A neutral Cd vacancy (site 3 of 7) in Cd7HgSe8 (space group P3m1) (48-atom cell, from the pure elements) was studied in DFT (r2SCAN), where its formation energy equals 3.72 eV.

A neutral scandium-on-chromium antisite (site 2 of 2) in ScVCr2O6 (space group #146) (vs. pure elements, 40 atoms/cell) was studied in hybrid DFT (HSE06), where its formation energy equals -3.17 eV.

A neutral platinum-on-palladium antisite (next to 2 Mg, 8 Pd and 2 Pt) in Mg2Pt3Pd8 (space group #2) (26-atom supercell) was studied in hybrid DFT (HSE06), where its density of states within about 0.4 eV of the Fermi level equals 0.761 states/eV per atom.

FeCo3Ni2 (space group P3m1) was studied in SevenNet-0 (machine-learned potential), where its bulk modulus equals 123 GPa.

K2Mg2Si2O7(10-10) (space group #162) (film thickness 8.8 Å) was studied in DFT (PBEsol), where its computed band gap equals 3.34 eV.

Within DFT (r2SCAN), InSnBr3(10-10) (space group #148) (film thickness 4.5 Å) is found to have a computed smallest direct gap of 3.234 eV.

Within DFT (LDA), Pb2Sn2SSe3(110) (space group #99) (film thickness 14.9 Å) is found to have a computed smallest direct gap of 0.335 eV.

Within DFT (LDA), a neutral magnesium-on-yttrium antisite (12-fold site) in MgYSn2 (space group #121) (vs. pure elements, 32 atoms/cell) (remark: doubtful: it includes the strain energy of another functional's geometry) is found to have a formation energy of 2.31 eV.